Compound, Space group, Case, Functional, Remark, Result, measured
W3MoSe8, Pmm2, "neutral Se vacancy (site 4 of 4), 24-atom cell", PBE0@PBE, -, calculated largest energy gap near the Fermi level 1.776 eV; calculated HOMO-LUMO gap 1.776 eV, -
strontium disilicide (001), P4_332, d_slab = 4.9 Å, r²SCAN, -, electron work function 3.3 eV, -
PbSi2C3, P6_3mc, "neutral C-site vacancy (V_C) (next to 4 Si), 36-atom host supercell", BLYP, -, calculated HOMO-LUMO gap 0.000 eV, -
beta-trisilicon tetranitride, -, "neutral Si-site vacancy (V_Si), 28-atom host supercell", LAK, -, calculated largest energy gap near the Fermi level 3.927 eV; calculated HOMO-LUMO gap 0.000 eV, undoped Si3N4 (amorphous): band gap 5.0 eV (stoichiometric)
W4SeTe7, Pm, "Mo at the W position (Mo_W) (site 1 of 4), 1-in-8 replacement", rev-vdW-DF2, -, ΔE_sub -0.6 eV, -
intermetallic CaIn2 (11-20), P6_3/mmc, d_slab = 7.3 Å, DFT-LDA, doubtful, DOS within ~0.2 eV of EF 0.594 states/eV per atom, -
copper niobium oxide CuNbO3, R-3c, "(11-20) surface, d_slab = 7.7 Å", GGA-PBE, doubtful: it includes the strain energy of another functional's geometry, γ_surf 0.7 J/m2, -
palladium, -, "(10-10) film, ~9 Å thick", DFT-LDA, -, electron work function 5.6 eV, -
tungsten disulphide, -, "In at the W position (In_W) in a sheet, 1-in-12 replacement", DFT-LDA, -, electron work function 5.7 eV, -
Al2PAs (11-20), R3m, d_slab = 3.9 Å, revPBE, -, electron affinity 3.6 eV, -
zirconium molybdenum telluride ZrMoTe8, P422, "(100) surface, d_slab = 6.6 Å", revPBE, -, DOS within ~0.2 eV of EF 0.625 states/eV per atom, -
zirconium titanate (100), C2/m, d_slab = 18.2 Å, GGA-PBE, -, electron affinity 3.8 eV, -